Cu3SbSe4 (I-42m) by HSEsol → density of states N(E) averaged over approximately EF ± 0.4 eV 0.052 states/eV per atom
hexagonal intermetallic V2FePt6 (P-62m) by PBEsol (remark: not the ground state) → density of states N(E) averaged over approximately EF ± 0.4 eV 0.889 states/eV per atom, spin polarization ratio near the Fermi energy -4.15 %, maximum local spin moment 2.788 Bohr magnetons
Ag2Zn2TeO6 (C2/m), (010) surface, 9.2 Å film by LDA → E_vac − E_VBM 5.5 eV
Cd4ZnTe5 (Cm) by r²SCAN → calculated bandgap energy 1.2 eV; vs expt.: Cd0.8Zn0.2Te (alloy, F-43m): optical gap = 1.57 eV (300 K, transmission cut-on energy, optical transmission)